Computed values

Crystal & Space group & Case & Functional & Remark & Result \\
\hline
ScInZnSe3 & P21/m & - & DFT-HSE06 & - & calculated smallest valence-to-conduction band gap at the same k-point 2.070 eV; reciprocal of the direction-averaged inverse hole effective mass 0.552 m0 \\
CsLiSnCl6 & P312 & - & DFT-HSE06 & - & calculated smallest valence-to-conduction band gap at the same k-point 4.584 eV \\
ordered LiBa$_{0.5}$Ca$_{0.5}$P(11$\bar{2}$0) & P$\bar{3}$m1 & film 11.0 angstroms in thickness & sX-LDA & - & calculated smallest valence-to-conduction band gap at the same k-point 1.294 eV \\
Al$_6$AsSb$_5$(100) & C2 & film 6.4 angstroms in thickness & DFT (LDA) & doubtful: the gap is so narrow that the bands may be crossed or inverted & calculated smallest valence-to-conduction band gap at the same k-point 0.144 eV \\